DFT results

C11b WSi2, neutral Si antisite on the W site, 27-atom supercell, Si-rich conditions
functional: PET-MAD-S 1.6 (machine-learned potential)
defect formation enthalpy ΔH_f: 3.65 eV